Calculated properties

ordered PtSn₀.₅Si₀.₅ (No. 31), (001) in-plane biaxial strain of +1% by r²SCAN -> calculated Eg 0.0 eV
La2YLuO6 (Pm) by rev-vdW-DF2 -> calculated Eg 4.0 eV
Al1 O7 Sc1 Si2 (No. 5) by PBEsol -> calculated Eg 4.5 eV
Fe1 H6 Mg1 Pb1 (No. 216) by GW (G0W0@PBE) -> calculated Eg 1.3 eV
InGa2AlO6 (R3), +1% uniaxial strain along [0001] by PBEsol -> calculated Eg 2.3 eV
MoS₂ (molybdenum disulfide), isolated sheet, +2% uniaxial strain along the shortest lattice vector by PBE -> calculated Eg 1.5 eV
monoclinic HfO2 (P21/c) by HSE03 -> calculated Eg 5.3 eV; vs measured: band gap 5.7 eV (monoclinic)
TaSbO5 (Cmcm) by PBE0@PBE -> calculated Eg 4.6 eV
hawleyite (cadmium sulfide) by PW91 -> calculated Eg 1.0 eV; vs measured: band gap 2.4 eV (zincblende, 300 K, direct)
naquite (iron monosilicide) by LDA (remark: doubtful: the gap is so narrow that the bands may be crossed or inverted) -> calculated Eg 0.1 eV; vs measured: band gap 0.05 eV (B20, at low temperature, approximate)
ordered In₀.₅Al₀.₅N (No. 122), (001) plane strained biaxially by +3.6%, remaining dimensions unchanged by HSE06@PBE -> calculated Eg 2.0 eV; vs measured: In0.5Al0.5N (alloy, wurtzite, P63mc): optical gap 2.56 eV (film, sputtered on sapphire, degenerate n-type 10^20-10^21 cm-3, Burstein-Moss shifted)
Fe1 Mn1 Ni6 (No. 65) by PBEsol -> calculated Eg 0.0 eV